At the DFT (r2SCAN) level, Ba2PaIrO6 [Fm-3m, No. 225] shows an occupation n_5p per Ba atom of 5.9, a centroid of the occupied Ba 5p PDOS (E_VBM = 0) of -12.98 eV, an occupation n_6d per Pa atom of 1.7, a centroid of the occupied Pa 6d PDOS (E_VBM = 0) of -4.87 eV, an occupation n_5f per Pa atom of 1.6 and a centroid of the occupied Pa 5f PDOS (E_VBM = 0) of -3.63 eV.